Simulation summary

r2SCAN run on zinc-blende ZnS (space group F-43m), S on Zn's site, charge +1, Cs but nearly C2v symmetry finished: average distance between the defect S atom and 2 neighboring S atoms (64-site supercell, single k-point) = 2.130 Å, total spin magnetic moment = 1 μB